Simulation summary

Q: What does rVV10 give for trigonal ordered InTe₀.₂₅Se₀.₂₅S₀.₅ [No. 156]?
A: The formation enthalpy is -0.5 eV per atom.

Q: What does PET-OMat-S (machine-learned potential) give for monoclinic MnNbGe₂ [No. 4]?
A: The formation enthalpy is -0.2 eV per atom.

Task: estimate the DFT (PBE) result for TiWSi4 [Amm2] (remark: doubtful: it includes the strain energy of another functional's geometry).
Answer: formation enthalpy -0.2 eV per atom

Task: estimate the DFT (PBEsol) result for tetragonal Lu₂YAlO₆ [No. 87].
Answer: formation enthalpy -3.2 eV per atom

Task: estimate the PET-MAD-S 1.6 (machine-learned potential) result for monoclinic Ga₃AsSb₂ [No. 9] (atomic ordering with Cc symmetry).
Answer: formation enthalpy -0.3 eV per atom

Q: What does PBE+U give for orthorhombic Ba₂Y₂Mn₄O₁₁ [No. 65]?
A: The formation enthalpy is -2.8 eV per atom.

Q: What does DFT (PBEsol) give for trigonal GaB₂PAs₂ [No. 156]?
A: The formation enthalpy is -0.1 eV per atom.

Q: What does DFT (PBE) give for trigonal Al₂NP [No. 156] (remark: doubtful: it includes the strain energy of another functional's geometry)?
A: The formation enthalpy is -0.7 eV per atom.

Task: estimate the DFT-LDA result for trigonal In₂GaAs₃ [No. 156] (remark: doubtful: it includes the strain energy of another functional's geometry).
Answer: formation enthalpy -0.2 eV per atom

Q: What does DFT (PBE) give for orthorhombic Pd₂NiAg₂Cu₇ [No. 25] (remark: doubtful: it includes the strain energy of another functional's geometry)?
A: The formation enthalpy is 0.1 eV per atom.

Task: estimate the BLYP result for tetragonal AlBiO₄ [No. 113] (remark: doubtful: it includes the strain energy of another functional's geometry).
Answer: formation enthalpy -1.5 eV per atom

Q: What does rVV10 give for hexagonal Ir₂N [No. 194] (remark: doubtful: it includes the strain energy of another functional's geometry)?
A: The formation enthalpy is 1.0 eV per atom.

Task: estimate the r2SCAN meta-GGA result for orthorhombic ordered Ba₀.₅Sr₀.₅Hf₀.₅Zr₀.₅O₃ [No. 47].
Answer: formation enthalpy -3.6 eV per atom

Q: What does r2SCAN meta-GGA give for IrCoSi2 [Pmn21]?
A: The formation enthalpy is -0.6 eV per atom.

Task: estimate the DFT-LDA result for hexagonal CoCu [No. 194].
Answer: formation enthalpy 0.1 eV per atom

Q: What does PW91 give for CeLaFe2Pb2 [P4mm] (remark: doubtful: it includes the strain energy of another functional's geometry)?
A: The formation enthalpy is -0.1 eV per atom.

Task: estimate the DFT (PBEsol) result for tetragonal NiMn [No. 123].
Answer: formation enthalpy -0.1 eV per atom

Q: What does DFT (PBE) give for hexagonal La₂BiAlO₆ [No. 187]?
A: The formation enthalpy is -2.7 eV per atom.

Task: estimate the DFT (PBEsol) result for Ni2AgGe [Fm-3m].
Answer: formation enthalpy -0.1 eV per atom

Q: What does PET-OMat-S (machine-learned potential) give for Fe3CoPdCu [Amm2]?
A: The formation enthalpy is 0.0 eV per atom.

Q: What does PW91 give for orthorhombic RuCoNiSi₆ [No. 44] (remark: doubtful: it includes the strain energy of another functional's geometry)?
A: The formation enthalpy is -0.4 eV per atom.

Q: What does DFT (PBE) give for hexagonal Ba₃Fe₃In₂ [No. 194]?
A: The formation enthalpy is 0.1 eV per atom.

Task: estimate the PET-OMat-S (machine-learned potential) result for Ga2AlSb3 [Cc].
Answer: formation enthalpy -0.1 eV per atom

Q: What does SevenNet-l3i5 (machine-learned potential) give for SbO2 [Fm-3m]?
A: The formation enthalpy is -1.0 eV per atom.
In the lab, Sb2O4 (phase not stated) shows a formation enthalpy of -895 kJ/mol (298 K).

Q: What does DFT (PBEsol) give for orthorhombic TiMn₂NbO₈ [No. 65] (remark: not the ground state)?
A: The formation enthalpy is -2.3 eV per atom.

Task: estimate the r2SCAN+rVV10 result for rhombohedral SbBiSeTe₂ [No. 160] (remark: doubtful: it includes the strain energy of another functional's geometry).
Answer: formation enthalpy -0.3 eV per atom

Task: estimate the SCAN result for Al4TeSeS2 [Fmm2] (remark: doubtful: it includes the strain energy of another functional's geometry).
Answer: formation enthalpy -0.5 eV per atom

Task: estimate the DFT (PBE) result for tetragonal In₂MoO₆ [No. 136].
Answer: formation enthalpy -1.6 eV per atom

Task: estimate the revPBE result for CuPt-ordered In₀.₅Ga₀.₅Sb (remark: doubtful: it includes the strain energy of another functional's geometry).
Answer: formation enthalpy -0.2 eV per atom

Task: estimate the MACE-MPA-0 (machine-learned potential) result for SrCaHf2O6 [P4/mmm].
Answer: formation enthalpy -3.5 eV per atom

Task: estimate the DFT-LDA result for monoclinic ordered W₀.₂₅Mo₀.₇₅Te₂ [No. 6] (remark: doubtful: it includes the strain energy of another functional's geometry).
Answer: formation enthalpy -0.2 eV per atom

Q: What does rSCAN give for hexagonal TaMnFe₄ [No. 186] (remark: doubtful: it includes the strain energy of another functional's geometry)?
A: The formation enthalpy is 0.0 eV per atom.